Calculated properties

SmScO₃ (samarium scandate) (Pnma, orthorhombic) by RPBE => formation energy -3.30 eV per atom
defect chalcopyrite mercury gallium selenide (I-4, tetragonal) by SCAN => formation energy -0.54 eV per atom
S₃TaTl (Pnma, orthorhombic) by BLYP => formation energy -0.88 eV per atom
C₂CeNi (Amm2, orthorhombic) by HSEsol => formation energy -0.37 eV per atom
PbB₄O₇ (lead tetraborate) (Pmn2₁, orthorhombic) by BLYP => formation energy -2.28 eV per atom [experiment: formation enthalpy -2858 kJ/mol (298 K)]
CsTa3O6(SeO3)2 (P-3m1) by rVV10 => formation energy -2.29 eV per atom
Au₂V (Cmcm, orthorhombic), geometry: r2SCAN by RPA => formation energy -0.04 eV per atom
LiF (Fm-3m) by HSE06 => formation energy -3.06 eV per atom [experiment: formation enthalpy -613 kJ/mol (NaCl type, 298 K)]
chalcopyrite manganese germanium diarsenide by PBE => formation energy 0.02 eV per atom
red bronze KMo₃O₉ (C2/m, monoclinic) by rev-vdW-DF2 => formation energy -2.14 eV per atom
hexagonal chromium monohydride (P6₃/mmc, hexagonal) by vdW-DF3-opt2 => formation energy -0.03 eV per atom [experiment: formation enthalpy -6 kJ/mol (298 to 423 K)]
HfAu3 (Pmmn) by HSE06+D3 => formation energy -0.53 eV per atom